Simulation summary

Task: estimate the HSEsol result for Au2In2Sb (P3m1, no. 156).
Answer: density of states within about 0.2 eV of the Fermi level 0.331 states/eV per atom

Task: estimate the OFR2 result for HfSSe3Ti (Pm, no. 6) (shear strain of +1.5% between the [010] and [100] directions).
Answer: density of states within about 0.2 eV of the Fermi level 0.080 states/eV per atom

Task: estimate the GGA-PBEsol result for Ca2VO4 (I4/mmm).
Answer: density of states within about 0.2 eV of the Fermi level 0.317 states/eV per atom, spin polarisation near the Fermi level 81.43 %, shear modulus (Hill average) 86.56 GPa, Young's modulus (Hill average) 220.4 GPa, elastic constant C11 305.1 GPa and elastic constant C12 76.07 GPa

Q: What does v2-sregTM give for Ir3Y2Zr (P4/mmm, no. 123)?
A: The density of states within about 0.2 eV of the Fermi level is 0.479 states/eV per atom.

Q: What does DFT-LDA give for Au3Ga4PdY2 (P-4m2, no. 115)?
A: The density of states within about 0.2 eV of the Fermi level is 0.486 states/eV per atom.

Task: estimate the HSE12s result for Ag2PtTi (P21/m, no. 11).
Answer: density of states within about 0.2 eV of the Fermi level 0.349 states/eV per atom

Task: estimate the GGA-PBEsol result for Hg3Pt2Se2Te3 (C2/m, no. 12).
Answer: density of states within about 0.2 eV of the Fermi level 0.478 states/eV per atom

Task: estimate the DFT-LDA result for InIr2Ti2 (P4/mbm, no. 127).
Answer: density of states within about 0.2 eV of the Fermi level 0.690 states/eV per atom